First-principles data

With LAK + Landauer transport, we obtain for the Σ5 (670)/(9-20)[001] asymmetric tilt grain boundary in fcc Rh (remark: the same calculation in r2SCAN missed its lab check) an ASR (area-specific resistance) of 0.430 fΩ m², an average reflection probability R for electrons incident from the (670) grain of 50.0 %, an average reflection probability R for electrons incident from the (92̄0) grain of 50.9 % and an area-normalized Landauer conductance of 1.175 ×10¹⁵ S/m².

With LAK + Landauer transport, we obtain for the asymmetric 69° grain boundary (-3 -7 5)/(3 -1 11) in L10 TiAl (remark: the same calculation in r2SCAN missed its lab check on pure metals' clean boundaries; without spin, though a magnetic state lies lower) an ASR (area-specific resistance) of 1.88 fΩ m², an average reflection probability R for electrons incident from the (3̄ 7̄ 5) grain of 62.2 %, an average reflection probability R for electrons incident from the (3 1̄ 11) grain of 57.9 % and an area-normalized Landauer conductance of 0.3195 ×10¹⁵ S/m².

Calculations on a melt-quenched TiN interlayer about 5 Å thick between bcc W(110) electrodes (average of 3 small cells, bottom to top, close-packed directions parallel) with r2SCAN + Landauer transport (remark: this method missed its lab check on sharp joins of pure metals; a learned potential made the glass; the film has reacted with the leads) yield an ASR (area-specific resistance) of 3.23 fΩ m².

Calculations on the face-centred cubic Ir(111) contact with a 7-atomic-layer rocksalt-structure TaN(111) interlayer, N-terminated (written from the bottom layer up, lattice-matched with 4:3:4 surface cells, strains up to 0.7%, close-packed rows misoriented by 30° at the lower interface and 30° at the upper, upper lead in the same crystal orientation as the lower) with PBEsol + Landauer transport (remark: the same calculation in r2SCAN missed its lab check on sharp joins of pure metals; an idealized interface; a layer is distorted or partly rebuilt) yield an ASR (area-specific resistance) of 28.7 fΩ m², a mean electron reflectivity of 98.2 % and an area-normalized Landauer conductance of 0.03427 ×10¹⁵ S/m².

Calculations on the (30-31)[1-210] symmetric tilt grain boundary in hcp Ti with LDA + Landauer transport (remark: the same calculation in r2SCAN missed its lab check; its magnetic state is unsure) yield an ASR (area-specific resistance) of 2.40 fΩ m², a mean electron reflectivity of 60.2 % and an area-normalized Landauer conductance of 0.2505 ×10¹⁵ S/m².

Calculations on the Σ73 (11 -3 4)[11-2] symmetric tilt grain boundary in bcc Ta with PBEsol with spin–orbit coupling + Landauer transport (remark: the same calculation in r2SCAN missed its lab check; may include another fault beside the boundary; a lower structure may exist; may depend on the cell's size) yield an ASR (area-specific resistance) of 0.900 fΩ m², a mean electron reflectivity of 61.6 % and an area-normalized Landauer conductance of 0.6843 ×10¹⁵ S/m².

Calculations on the Σ11 (332)[1-10] symmetric tilt grain boundary in rock-salt TiC with LAK + Landauer transport (remark: the same calculation in r2SCAN missed its lab check on pure metals' clean boundaries) yield an ASR (area-specific resistance) of 10.9 fΩ m², a mean electron reflectivity of 78.5 % and an area-normalized Landauer conductance of 0.07213 ×10¹⁵ S/m².

Calculations on the WSi₂/TaN/WSi₂ heterostructure with C11b (110) leads and a rocksalt (111) spacer that is N-terminated and 7 atomic planes thick (stack listed bottom to top, 3:7:3 surface unit cells, maximum strain 3.4%, twist between close-packed rows of successive crystals 19° then 19°) with LAK + Landauer transport (remark: the same calculation in r2SCAN missed its lab check on sharp joins of pure metals; an idealized interface; a layer is distorted or partly rebuilt; sensitive to the cell, as the crystal has few channels) yield an ASR (area-specific resistance) of 44.1 fΩ m² and an area-normalized Landauer conductance of 0.01933 ×10¹⁵ S/m².